Computed values

Compound, Symmetry, System, Functional, Remark, Result
tetragonal Ag2Mg3Rh, "P4/mmm, No. 123", "point defect In_{Mg} (13-fold site), 1 of 12 replaced", r²SCAN, -, density of states within about 0.4 eV of the Fermi level 0.274 states/eV per atom
orthorhombic CoFe2Ni2Pt3, "Pmmm, No. 47", "point defect Al_{Fe}, 1 of 8 replaced", SOGGA, -, density of states within about 0.4 eV of the Fermi level 0.801 states/eV per atom; spin polarisation near the Fermi level -37.08 %; net spin moment of the cell 37.64 μB; largest spin moment on one atom 3.022 μB
trigonal Ba3Hf2O9Sc, "P-3m1, No. 164", "point defect Sn_{Hf}, 1 of 4 replaced", r²SCAN, -, density of states within about 0.4 eV of the Fermi level 0.624 states/eV per atom
cubic PtRh3, "Pm-3m, No. 221", "point defect Ag_{Rh}, 1 of 24 replaced", HSE06, -, density of states within about 0.4 eV of the Fermi level 1.000 states/eV per atom
B2 IrAl, Pm-3m, "Ni substituting for Ir, 1 in 16", r²SCAN, doubtful, density of states within about 0.4 eV of the Fermi level 0.274 states/eV per atom
tetragonal CuIn3Pd12, "P4/mmm, No. 123", -, vdW-DF3-opt1, -, density of states within about 0.4 eV of the Fermi level 0.807 states/eV per atom
orthorhombic ordered Hf0.5Zr0.5N, "Pmmn, No. 59", "neutral point defect Vac_{Zr}, 32-atom host supercell", vdW-DF2, -, density of states within about 0.4 eV of the Fermi level 0.278 states/eV per atom
tetragonal ordered SrPt2Ga0.5Al1.5, "P-4m2, No. 115", "neutral point defect Vac_{Al} (5-fold site), 30-atom host supercell", r²SCAN, -, density of states within about 0.4 eV of the Fermi level 0.433 states/eV per atom